- ScZrTiNbC$_{4}$ (space group Imma): r²SCAN energy of formation -0.9 eV/atom
- B2 MgTb: HSE net moment 3.5 μB/atom
- BaTeSe2 (space group C2/c): r²SCAN (remark: without LO-TO splitting) top optical phonon 220 cm-1
- post-perovskite magnesium metagermanate (space group Cmcm), manganese-for-magnesium substitution, 1 in 6: r²SCAN substitution energy 2.2 eV